Computed values

Crystal & Case & Method & Remark & Result \\
\hline
the aqueous cleavage of the Si-N bond of SiF3-N(CH3)2 (a cluster model of SiCN) by water (helped by H3PO4) & 3 further explicit waters, etchant at 1 mol/L, associative path & ωB97M-V/C-PCM//B3LYP-D4 & this method missed its lab check; no saddle was found, so a constrained structure stands in for it & Gibbs energy of the fourth transition state relative to the separated reactants (Si-N breaks, 25 °C) 1.7 kJ/mol \\
the aqueous cleavage of the In-As bond of In(OH)2(H2O)-AsH2 (a cluster model of InAs) by HF2⁻ & 3 further explicit waters, etchant at 1 mol/L, a path on which the metal first binds the new group & ωB97M-V/SMD//B3LYP-D4 & this method missed its lab check; the vibrations don't confirm a saddle; includes the metal's uptake of water; the metal may hold too few waters & Gibbs energy of the fourth transition state relative to the separated reactants (In-As breaks, 25 °C) 19.0 kJ/mol \\
cleavage of the Ti–O bond of the titanium silicate cluster model Ti(OSiH$_3$)$_2$(OH)-OSiH$_3$ by HF$_2$⁻ in water & explicit solvation by 3 further H2O, 1 mol dm⁻³ etchant, mechanism in which the metal first coordinates the new ligand & PBE0-D3(BJ)/SMD//B3LYP-D4 & this method missed its lab check; no saddle was found, so a constrained structure stands in for it; includes the metal's uptake of water; the metal may hold too few waters; forms with a further bridge, which can be much lower, were left out & Gibbs energy of the fourth transition state relative to the separated reactants (Ti-O breaks, 25 °C) 9.9 kJ/mol \\
the aqueous cleavage of the Si-N bond of SiF3-N(SiH3)2 (a cluster model of silicon nitride) by water & 4 further explicit waters, in pure water, associative path & ωB97M-V/SMD//B3LYP-D4 & this method missed its lab check & Gibbs energy of the fourth transition state relative to the separated reactants (Si-N breaks, 25 °C) 12.4 kJ/mol; Gibbs energy of the product complex relative to the separated reactants (25 °C) -18.6 kJ/mol \\
reaction of the OH⁻ anion with SiF$_3$–Ge(SiH$_3$)$_3$ (model compound for SiGe) that cleaves the Si–Ge linkage in water & 3 extra explicit H2O, [etchant] = 1 M, associative pathway & PBE0-D3(BJ)/SMD//B3LYP-D4 & this method missed its lab check; in ωB97M-V/SMD it lies below a neighboring minimum, so is no barrier from that side & Gibbs energy of the fourth transition state relative to the separated reactants (H transfer, 25 °C) -59.0 kJ/mol; Gibbs energy of the fifth transition state relative to the separated reactants (H transfer, 25 °C) -59.2 kJ/mol \\